Simulation summary

argutite (GeO2), Cr_Ge, charge -1, spin 3/2, about D2h symmetry by PBEsol on HSE06 geometries => sum of Cr atomic spin populations 2.71 electrons, sum of Ge atomic spin populations 0.05 electrons, sum of O atomic spin populations 0.24 electrons
diamond-cubic Ge in Fd-3m, Cr on Ge's site, at the measured lattice, charge 0, spin 1, about Td symmetry by DD-PBE0 on HSE06 geometries (remark: may be spin-contaminated) => sum of Cr atomic spin populations 3.15 electrons, sum of Ge atomic spin populations -1.15 electrons
tetragonal SrTiO3, Cr_Ti, q = -1, S = 3/2, approximately C1 symmetry by DD-PBE0 on HSE06 geometries (remark: some of the distortion may be the host's own; its structure isn't quite that of the measured centre) => sum of Cr atomic spin populations 2.72 electrons, sum of O atomic spin populations 0.17 electrons, sum of Sr atomic spin populations 0.01 electrons, sum of Ti atomic spin populations 0.10 electrons
hexagonal La2O3 in P-3m1, Cr on La's site, charge -2, spin 5/2, about C1 symmetry by PBEsol on HSE06 geometries (remark: this charge is never the stable one; the ground state is unsure) => sum of Cr atomic spin populations 4.29 electrons, sum of La atomic spin populations 0.22 electrons, sum of O atomic spin populations 0.49 electrons